DFT results

Ti4Al3Si4Ge in C2 by SCAN (remark: doubtful: it includes the strain energy of another functional's geometry) -> mixing enthalpy with respect to Fdd2 TiSiGe and Fdd2 TiAlSi -13.69 meV per atom